Calculated properties

We ran HSE06 on r2SCAN+rVV10 geometries on rock-salt MgO with 2 Be for Mg in 16 formula units (one quasi-random cell, (001) film at 0% biaxial strain, space group Cm) (remark: not checked against measurements) and found that its theoretical VBM–CBM gap is 6.44 eV.

When monoclinic (P21/c) HfO2 with Ti on 25% of the cation sites (stress-free, one quasi-random Hf24Ti8O64 cell) is calculated with r2SCAN+rVV10 (remark: not checked against measurements), the theoretical VBM–CBM gap (counting any defect levels) is 3.10 eV.

When polar orthorhombic (Pca21) ZrO2 with Ti on 6.25% of the cation sites ((001) film at -1% biaxial strain, one quasi-random Zr30Ti2O64 cell, lowest unconstrained path found for polarization reversal in 32 formula units) is calculated with HSE06 on r2SCAN+rVV10 geometries, the theoretical VBM–CBM gap (at the transition state) is 4.75 eV.

We ran HSE06 on r2SCAN+rVV10 geometries on antipolar orthorhombic (Pbca) HfO2 with Y on 6.25% of the cation sites and compensating vacancies on 1.56% of the O sites, with the dopants filling adjacent cation planes in turn, normal to the polar phase's b axis (stress-free, Hf30Y2O63 cell) (remark: not checked against measurements) and found that its theoretical VBM–CBM gap (counting any defect levels) is 5.23 eV.

When polar orthorhombic (Pca21) Hf0.5Zr0.5O2 with Ni on 6.25% of the cation sites and compensating vacancies on 3.12% of the O sites (stress-free, one quasi-random Hf15Zr15Ni2O62 cell, lowest unconstrained path found for polarization reversal in 32 formula units) is calculated with HSE06 on r2SCAN+rVV10 geometries (remark: an electronic state is unsure), the theoretical VBM–CBM gap (at the transition state) is 4.31 eV.

We ran HSE06 on r2SCAN+rVV10 geometries on wurtzite Al₀.₆₇Sc₀.₃₃N alloyed with Mg and Hf at 8.33% and 8.33% of the cation sites, respectively (stress-free, one quasi-random Al24Sc16Hf4Mg4N48 cell, lowest unconstrained path found for polarization reversal in 48 formula units) and found that its theoretical VBM–CBM gap (at the transition state) is 2.33 eV.

We ran rev-vdW-DF2 with spin-orbit coupling on an antiparallel bilayer of PtSe2 in AbC AcB stacking (under a vertical pressure of 1 GPa, sites lettered from the bottom, anions in capitals) (remark: not checked against measurements) and found that its theoretical VBM–CBM gap is 0.36 eV.

When wurtzite AlN with Cr on 4.17% of the cation sites (stress-free, one quasi-random Al46Cr2N48 cell) is calculated with HSE06 (remark: this method missed its lab check), the theoretical VBM–CBM gap (counting any defect levels) is 2.40 eV.

We ran HSE06 on r2SCAN+rVV10 geometries on tetragonal (P42/nmc) ZrO2 with In on 6.25% of the cation sites and compensating vacancies on 1.56% of the O sites (clamped to the polar phase's (001) plane at -2% biaxial strain, in its own lowest orientation, one quasi-random Zr30In2O63 cell) (remark: not checked against measurements) and found that its theoretical VBM–CBM gap (counting any defect levels) is 5.25 eV.

When the polar Pca2₁ phase of ZrO₂ with 6.25 cat.% Ce ((001) film at -3% biaxial strain, one quasi-random Zr30Ce2O64 cell, uniform polarization reversal through the tetragonal structure) is calculated with HSE06 on r2SCAN+rVV10 geometries, the theoretical VBM–CBM gap (at the transition state) is 4.22 eV.

When rutile TiO₂ with 2 Al_Ti and 1 V_O per 16-f.u. cell (lowest arrangement found, (001) film at 0% biaxial strain, space group Fmm2) is calculated with DD-PBE0 on r2SCAN+rVV10 geometries (remark: not checked against measurements), the theoretical VBM–CBM gap is 3.30 eV.

We ran HSE06 on r2SCAN+rVV10 geometries on a rutile TiO₂/SiO₂ (110) superlattice (2 and 2 cation planes in turn, stress-free, space group Pmma) (remark: not checked against measurements) and found that its theoretical VBM–CBM gap is 2.90 eV.

We ran HSE06 on r2SCAN+rVV10 geometries on perovskite SrTiO₃:La,Li (1 La_Sr + 1 Li_Sr per 8 f.u.) (lowest arrangement found, stress-free, space group Amm2) (remark: not checked against measurements) and found that its theoretical VBM–CBM gap is 3.73 eV.

When wurtzite ZnO alloyed with Na and Ga at 25% and 25% of the cation sites, respectively (stress-free, one quasi-random Zn24Na12Ga12O48 cell, lowest unconstrained path found for polarization reversal in 48 formula units) is calculated with HSE06 on r2SCAN+rVV10 geometries, the theoretical VBM–CBM gap (at the transition state) is 1.96 eV.

We ran r2SCAN+rVV10 on tetragonal (P42/nmc) Hf0.5Zr0.5O2 with Ga on 6.25% of the cation sites and compensating vacancies on 1.56% of the O sites (clamped to the polar phase's (001) plane at -3% biaxial strain, in its own lowest orientation, one quasi-random Hf15Zr15Ga2O63 cell) (remark: not checked against measurements) and found that its theoretical VBM–CBM gap (counting any defect levels) is 4.57 eV.

We ran LDA on layered hexagonal (held flat) AlN with Ca on 8.33% of the cation sites and Si on 8.33% of the cation sites (clamped to the wurtzite phase's (0001) plane at +3% biaxial strain, one quasi-random Al40Ca4Si4N48 cell) (remark: the same calculation in HSE06 missed its lab check) and found that its theoretical VBM–CBM gap (counting any defect levels) is 3.09 eV.

We ran HSE06 on r2SCAN+rVV10 geometries on the 8-formula-unit perovskite SrHfO₃ cell containing 2 N in place of O and 1 vacant O site (lowest arrangement found, stress-free, space group P1) (remark: not checked against measurements) and found that its theoretical VBM–CBM gap is 3.48 eV.

We ran PBEsol on layered hexagonal (held flat) GaN with Er on 8.33% of the cation sites (stress-free, one quasi-random Ga44Er4N48 cell) (remark: the same calculation in HSE06 missed its lab check; 4f levels left out) and found that its theoretical VBM–CBM gap (counting any defect levels) is 1.31 eV.

When zinc and silicon co-doped Al₀.₇₅Sc₀.₂₅N, hexagonal BN-like polymorph with planarity enforced, 8.33% and 8.33% of cation sites respectively (stress-free, one quasi-random Al28Sc12Si4Zn4N48 cell) is calculated with r2SCAN+rVV10 (remark: the same calculation in HSE06 missed its lab check), the theoretical VBM–CBM gap (counting any defect levels) is 2.02 eV.

When O-deficient monoclinic Hf₀.₂₅Zr₀.₇₅O₂ (P21/c) with 4.69% of O sites vacant and uncompensated (stress-free, one quasi-random Zr24Hf8O61 cell) is calculated with HSE06 on r2SCAN+rVV10 geometries (remark: not checked against measurements), the theoretical VBM–CBM gap (counting any defect levels) is 1.53 eV.

We ran r2SCAN+rVV10 on HfO₂:Eu (6.25 cat%) in the monoclinic P21/c phase with compensating V_O on 1.56% of sites (stress-free, one quasi-random Hf30Eu2O63 cell) (remark: not checked against measurements; 4f levels left out) and found that its theoretical VBM–CBM gap (counting any defect levels) is 4.33 eV.

When wurtzite Al0.83Sc0.17N with Lu on 2.08% of the cation sites (stress-free, one quasi-random Al39Sc8LuN48 cell) is calculated with HSE06 on r2SCAN+rVV10 geometries (remark: this method missed its lab check), the theoretical VBM–CBM gap (counting any defect levels) is 5.11 eV.

When tetragonal (P42/nmc) Hf₀.₅Zr₀.₅O₂:La with La at a cation-site fraction of 6.25% and compensating V_O at an O-site fraction of 1.56% (stress-free, one quasi-random Hf15Zr15La2O63 cell) is calculated with HSE06 (remark: not checked against measurements; the tetragonal cell is distorted, and is tetragonal only on average), the theoretical VBM–CBM gap (counting any defect levels) is 5.50 eV.

We ran r2SCAN+rVV10 on the antipolar Pbca phase of ZrO₂ with Er substituted on 18.8% of the cation sites and 4.69% of the O sites vacant for charge compensation (stress-free, one quasi-random Zr26Er6O61 cell) (remark: not checked against measurements; the antipolar phase is strongly distorted; a more distorted form of the stress-free antipolar phase is lower; 4f levels left out) and found that its theoretical VBM–CBM gap (counting any defect levels) is 3.91 eV.